First-principles data

Task: estimate the r²SCAN+rVV10 result for a neutral Zn-on-Si antisite in Ni9ZnSi2 (P4/mmm) (48-atom cell).
Answer: N(E) within ~0.4 eV of E$_{F}$ 0.659 states/eV per atom, spin polarization P close to the Fermi level -45.68 %, total spin magnetic moment of the cell 10.32 μB and maximum spin magnetic moment on a single atom 0.477 μB

Task: estimate the DFT (LDA) result for Cu4Cd2Si2TeSe7 (Cm) (remark: doubtful: it includes the strain energy of another functional's geometry).
Answer: enthalpy of mixing ΔH$_{mix}$ from the Aem2 end members Cu$_{2}$CdSiTe$_{4}$ and Cu$_{2}$CdSiSe$_{4}$ 4.496 meV atom⁻¹

Q: What does SG4 give for MoNb$_{3}$ (Fmmm)?
A: The average volume per atom is 17 Å³ per atom.

Task: estimate the MACE-MPA-0 (machine-learned potential) result for a neutral S vacancy defect (VS) (site 4 of 4) in Zn$_{5}$HgS$_{4}$Se$_{2}$ (P1) (24-atom cell, from the pure elements).
Answer: formation enthalpy 2.0 eV